elemental silicon, C_i-Sb_Si complex, charge +2, spin 1/2, about Cs symmetry, nucleus: Si with 4 Si at 2.29 to 2.36 Å, 3.39 Å from the atom with the most spin, mean of 2 alike by DFT-HSE06 (remark: the isotropic part lacks core polarization) -> smallest-magnitude principal value of the ²⁹Si hyperfine tensor -26.4 MHz, middle principal silicon-29 HFC value by magnitude -27.0 MHz, largest-magnitude principal value of the ²⁹Si hyperfine tensor -43.8 MHz
C2H4NO2⁻ binding to [In(H2O)6]³⁺ in water to give [In(C2H4NO2)(H2O)4]²⁺ with release of 2 H2O, ligand, in any protonation state: glycinate by PBE0-D3(BJ)/SMD//B3LYP-D4 with no outer waters (remark: the same calculation in ωB97M-V/SMD missed its lab check; the method's mean absolute error on like measurements is 8.8 log units) -> log10 of the stability constant at 25 °C 20.7
amorphous oxide of In and Zn in the atomic ratio 2:1, In atom (bonded to 5 O; 3.27 Å from the defect) at interstitial H (charge +1; as a hydroxyl; nearest metals In at 2.4 Å, In at 2.7 Å, In at 2.8 Å, In at 2.9 Å and In at 3.3 Å) by DFT-r2SCAN (remark: such values missed their lab check, which had only other elements; a learned potential made the glass) -> C_Q(¹¹⁵In) -96 MHz, electric-field-gradient (EFG) asymmetry η 0.81
clean TiN(100), ordered monolayer of the amine C8H19N (R-NH2 → RNH2*, R = octyl), 3.74 molecules per nm², 1 per cell by rev-vdW-DF2 (remark: this kind of calculation missed its lab check; such tilts were far too large) -> chain tilt angle from the surface normal 54 °
gaseous ZrF4(PMe3)⁺, doublet, cation of: tetrafluoro(trimethylphosphine)zirconium by ωB97X-D3(BJ) -> Hirshfeld charge on Zr 1.03 e, Hirshfeld q_min(F) -0.25 e, most positive F net atomic charge by Hirshfeld partitioning -0.24 e, Hirshfeld charge on the trimethylphosphine ligand 0.97 e, unpaired spin population on zirconium from Hirshfeld analysis 0.05, lowest integrated spin density on a single F atom (Hirshfeld partitioning) 0.00
4H-SiC (space group P63mc), interstitial Au by DFT-r2SCAN -> Bader charge of the Au atom in charge state +1 -0.34 e, Bader charge of the Au atom in charge state 0 -0.53 e, Bader charge of the Au atom in charge state -1 -0.21 e
amorphous InGaZnO4 of low density (5.53 g/cm³), Zn atom (bonded to 3 O and 1 H; to 3 O without the defect; 1.71 Å from the defect) at an O vacancy holding two H (charge 0; as two H on metals; the missing O was bonded to 1 Ga and 2 Zn; nearest metals Zn at 1.7 Å, Ga at 2.2 Å, Zn at 2.6 Å, Zn at 3.3 Å and Ga at 3.7 Å) by DFT-r2SCAN (remark: such values missed their lab check; a learned potential made the glass; includes a lasting rearrangement of the glass) -> C_Q (e²qQ/h) of ⁶⁷Zn -10.5 MHz, electric-field-gradient (EFG) asymmetry η 0.52
bare copper(111), reaction AlMe3 → C3H8Al* + H* (by C-H scission; AlMe3 = trimethylaluminium) at a full inhibitor layer of butanethiol (bound by BuSH → C4H9S* + ½ H2; 6.1 per nm²), less one molecule per cell,, 1.48 nm² cell, gas at 10 Pa by transition-state theory on rev-vdW-DF2//r2SCAN+rVV10 (remark: not checked against measurements; an unconfirmed saddle; with estimated vibrations) -> activation energy of the reaction from the adsorbed state, from the local Arrhenius slope at 250 °C 1.09 eV, log10 of the rate constant from the adsorbed state in s⁻¹ at 250 °C 2.4, log10 kr (reverse reaction, kr in s⁻¹) at 250 °C 5.1, log10 of the reaction probability per impingement at T = 250 °C -12.3
SiGe (F-43m) with C replacing 0.926% of the Ge atoms (2.2×10²⁰ cm⁻³), ordered alloy, periodic array of neutral dopants, at the undoped r2SCAN lattice, no spin-orbit coupling by TASK on r2SCAN geometries (remark: not checked against measurements) -> v_doped/v_undoped (conduction band velocity, supercell folding corrected, at the filling level for one electron per dopant) 0.98, spectral weight retained by the unfolded CB at the energy that one electron per dopant would fill it to 94 %, proportion of conduction-band wavefunction weight on C sites at EF assuming one electron per dopant 0.4 %, contribution of the replaced host atom to the conduction band before doping, at the Fermi level for one electron per dopant 0.5 %
hydroxylated wurtzite ZnO(0001), with 5.6 bridging OH per nm², S atom (in C2H5S; bonded to C, and to 2 Zn of the surface) of the adsorbed product of the step OH* + EtSH → SEt* + H2O, coverage 0.92 per nm² by r2SCAN ΔSCF on r2SCAN+rVV10 geometries (remark: its lab check passed, but had no case like this; the slab has an unscreened polarization field; the slab's own field lowers the top's lines by roughly 0.2 eV against the substrate's; the product may have lower forms) -> S 2p3/2 XPS binding energy referred to the vacuum level of the surface before adsorption and calibrated to a single measured peak 165.40 eV
interstitial B at the Σ9 (221)[1-10] symmetric tilt grain boundary in CsCl-type NiAl, 1.35 solute atoms per nm² by DFT-r2SCAN (remark: a lower structure may exist) -> shortest B–Ni interatomic distance 1.97 angstrom, shortest B–Al interatomic distance 2.12 angstrom, normal expansion relative to the clean grain boundary 0.14 angstrom
hydrogenated amorphous silicon carbonitride (SiCN:H) with 39% H (modelled as Si36N22C28H54), reaction Si-CH3 + HCl → Si-Cl + CH4 of one molecule with one Si-CH3 bond, lowest found in a search over such bonds by r2SCAN on r2SCAN+rVV10 geometries (remark: the same calculation in r2SCAN+rVV10 missed its lab check on reaction energies; the glass is a bond-switching model) -> ΔE_rxn (vs. free molecule + empty glass, by-product removed to the gas phase, negative = favourable) -1.35 eV
amorphous oxide of In and Zn in the atomic ratio 1:1, O atom (bonded to 3 In and 1 Zn; 3.51 Å from the defect) at interstitial H (charge -1; as a hydroxyl; nearest metals Zn at 2.7 Å, In at 2.7 Å, In at 2.8 Å, Zn at 2.8 Å and In at 3.0 Å) by LAK on r2SCAN geometries (remark: such values missed their lab check; a learned potential made the glass; it may ionize in a larger cell; metals trap two of the electrons, and in HSE06 such forms are almost never as stable as charge +1; includes a lasting rearrangement of the glass) -> C_Q(¹⁷O) 2.12 MHz
Pca2₁ ZrO2 with 3.12% Ca on cation sites, compensated by vacancies on 1.56% of O sites, (001) film at +3% biaxial strain, one quasi-random Zr31CaO63 cell, uniform polarization reversal through the tetragonal structure by DFT-PBEsol (remark: not checked against measurements; the tetragonal structure is no minimum here, so the path may pass by others) -> energy difference between the reversed and initial states at fixed dopant positions 7.6 meV per formula unit, spontaneous polarisation along c, taken as half the switched charge 37.4 μC/cm²
monoclinic intermetallic SrCu2Sn2 (space group C2/m), r2SCAN structure, axes b < c < a by r2SCAN + SOC + Boltzmann transport with a constant relaxation time (remark: the same calculation in r2SCAN missed its lab check on Hall coefficients for a constant mean free path) -> orientationally averaged weak-field ordinary Hall coefficient at 295 K 1.36 ×10⁻¹⁰ m³/C
α-cristobalite SiO2(101) surface with 4.9 single silanol groups per nm², surface O atom (bonded to 2 Si, and to Mg of the adsorbate; 1.7 Å below the adsorbate-free surface's top heavy atom) beside the adsorbed product of the step Mg-O-H* + HfCl4 → Mg-O-HfCl3* + HCl (earlier: MgCp2 binds at O-H and loses Cp as CpH, then H2O replaces the grafted group's Cp with OH, releasing CpH), coverage 0.61 per nm² by r2SCAN on r2SCAN+rVV10 geometries (remark: the product may have lower forms) -> Bader effective charge of oxygen in the ground state -1.64 e, final-state partial charge on O from Bader analysis, including the charge of the core hole -0.93 e
AuCu3-type Sn3Y (space group Pm-3m), (001) top surface, current along [100], single crystal with fully diffuse surfaces by r2SCAN + a Boltzmann size-effect model (remark: not checked against measurements; its bulk resistivity comes from a calculation that missed its lab check; the phonons aren't converged) -> electrical resistivity at T = 295 K for a square cross-section interconnect line with 5 nm width 47.7 micro-ohm cm, electrical resistivity at T = 295 K for a square cross-section interconnect line with 10 nm width 37.4 micro-ohm cm, electrical resistivity at T = 295 K for a square cross-section interconnect line with 20 nm width 32.5 micro-ohm cm
gaseous TiCl2I, name: dichloroiodotitanium by ωB97M-V//ωB97X-D3(BJ) (remark: not checked against measurements) -> adiabatic EA 2.43 eV
fluorite-type CoSi2 (space group Fm-3m), Mo migration by the vacancy mechanism, path: the lowest for long-range travel, on Co's site, paired with a vacancy of Co by DFT-r2SCAN (remark: not checked against measurements) -> ΔP_min, lowest principal value of the transition-state elastic dipole tensor less the orientational average of the ground-state one (P > 0 for expansion) -0.4 eV, middle eigenvalue of ΔP = P_saddle − ⟨P_ground state⟩, with ⟨ ⟩ the average over orientations (positive for lattice expansion) 7.7 eV, maximum eigenvalue of the elastic dipole difference P_saddle − ⟨Pgs⟩, with ⟨ ⟩ the average over orientations (positive = expansive) 14.8 eV
[ZrF2(OH)2(H2O)2] = [ZrF2(OH)3(H2O)]⁻ + H⁺ in aqueous solution by r2SCAN-D4/SMD//B3LYP-D4 with no outer waters and a literature proton hydration energy (remark: the same calculation in ωB97M-V/SMD missed its lab check; the method's mean absolute error on like measurements is 4.0 log units) -> ionisation constant pKa at 25 °C 8.5
insertion GeCl4(g) + SiF2(g) → GeCl3SiClF2(g) by CCSD(T)//ωB97X-D3(BJ) -> heat of reaction ΔH at 298 K -174.9 kJ mol⁻¹
Zr(NMe2)4 adsorbed on hydroxylated monoclinic HfO2(-111), with 2.3 terminal OH, 2.3 bridging OH and 2.3 H2O per nm², coverage 0.76 per nm², reacted: ZrC8H26N4 (with H2 from the surface, on O) by rev-vdW-DF2//r2SCAN+rVV10 (remark: not checked against measurements; other products may be lower) -> reaction energy for chemisorption from the gas, with reaction at the surface (negative = exothermic) -1.78 eV
aluminium nitride, Re_Al center, neutral, 1e20 defects/cm³ by PBEsol (partly with r2SCAN force constants) + T-matrix and Boltzmann transport (remark: the same calculation in r2SCAN missed its lab check) -> average inverse phonon lifetime due to defects at 2 THz 11 ns⁻¹, average inverse phonon lifetime due to defects at 3 THz 250 ns⁻¹, average inverse phonon lifetime due to defects at 4 THz 410 ns⁻¹, average inverse phonon lifetime due to defects at 6 THz 180 ns⁻¹, average inverse phonon lifetime due to defects at 8 THz 120 ns⁻¹, average inverse phonon lifetime due to defects at 12 THz 100 ns⁻¹
reaction AlCl* → Al* + Cl* on Al-terminated θ-CuAl2(001) by harmonic transition-state theory on RPBE//rev-vdW-DF2 -> log10 of the rate constant of the forward reaction in s⁻¹ at 200 °C 11.4, log10 of the rate constant of the forward reaction in s⁻¹ at 300 °C 11.5, log10 of the rate constant of the forward reaction in s⁻¹ at 400 °C 11.7, log10 of the reverse rate coefficient in s⁻¹ per surface site at 300 °C, for unit coverages of the reacting species 8.3, log10 of the reactive sticking coefficient at 300 °C 0.0
NH3 on bare La2O3(0001) in its hexagonal polymorph, coverage 0.83 per nm², intact by r2SCAN+rVV10 -> shortest interfacial N-La bond, adsorbate N to substrate La 2.71 angstrom, largest N-H bond length change upon adsorption 0.000 angstrom
the gas-phase reaction SiMe3(nBu) → SiHMe3 + C4H8, C4H8: 1-butene by CCSD(T)//PBE0-D3(BJ) (remark: not checked against measurements) -> heat of reaction at 298 K (ΔH, negative if exothermic) 117.1 kJ mol⁻¹
bare Ru(0001), reaction Hf(MeCp)2Me(OMe) → C14H19HfO* + H* (by C-H scission; Hf(MeCp)2Me(OMe) = methoxo(methyl)bis(methylcyclopentadienyl)hafnium) at a full inhibitor layer of butanal (bound by butanal → C4H7O* + ½ H2; 3.8 per nm²), less one molecule per cell,, 1.57 nm² cell, gas at 10 Pa by transition-state theory on r2SCAN+rVV10 (remark: not checked against measurements; with estimated vibrations) -> activation energy of the reaction from the adsorbed state, from the local Arrhenius slope at 250 °C 0.87 eV, log10 of the prefactor of the reaction from the adsorbed state in s⁻¹ at 250 °C 10.5, log10 of the rate constant from the adsorbed state in s⁻¹ at 250 °C 2.1, log10 kr (reverse reaction, kr in s⁻¹) at 250 °C 7.7, log10 of the reaction probability per impingement at T = 250 °C -6.3
junction with 6 atomic layers of NaCl-type TiN(001) between two hcp Ru(0001) electrodes, listed from the bottom up, matched at 16:11:16 surface cells, strained by up to 2.1%, each crystal's close-packed rows turned from the last one's by 4° then 4° by LAK + Landauer transport (remark: the same calculation in r2SCAN missed its lab check on sharp joins of pure metals; an idealized interface; a lower structure may exist) -> RA 2.09 fΩ m², R̄ 78.0 %, Landauer–Büttiker conductance per unit area 0.3727 ×10¹⁵ S/m²
O–Pb pair (neutral atoms, isolated), lowest electronic state found, classical scattering by the repulsive part of the potential, by centre-of-mass energy by scalar-relativistic MP2 (remark: not checked against measurements) -> transport cross-section σtr at E = 100 eV 3.34 Å², transport cross-section σtr at E = 300 eV 2.02 Å², transport cross-section σtr at E = 1000 eV 1.03 Å²
complex formation in water (SO3²⁻ + [Al(H2O)6]³⁺ ⇌ [Al(HSO3)(OH)(H2O)4]⁺ + H2O), ligand, in any protonation state: sulfite by DLPNO-CCSD(T)/CBS//B3LYP-D4 plus ωB97M-V/SMD solvation with no outer waters (remark: the same calculation in ωB97M-V/SMD missed its lab check; the method's mean absolute error on like measurements is 9.5 log units) -> log10 of the stability constant at 25 °C 25.3
alpha-aluminium oxide, Ge_Al center, charge -3, Ge relaxed off the site, no free-carrier scattering, 1e20 defects/cm³, averaged over directions by r2SCAN + T-matrix and Boltzmann transport (remark: this method missed its lab check on dopants that give free carriers; the defect's scattering is probably a little low; may not be converged in the phonon mesh) -> phononic thermal conductivity kph at 200 K 33.2 W/m-K, phononic thermal conductivity kph at 400 K 17.8 W/m-K, phononic thermal conductivity kph at 600 K 12.9 W/m-K
an isolated pair of neutral B and La atoms, lowest electronic state found, classical scattering by the repulsive part of the potential, by centre-of-mass energy by scalar-relativistic LDA (remark: not checked against measurements) -> transport cross-section σtr at E = 100 eV 2.77 Å², transport cross-section σtr at E = 300 eV 1.55 Å², transport cross-section σtr at E = 1000 eV 0.721 Å², transport cross-section σtr at E = 3000 eV 0.308 Å²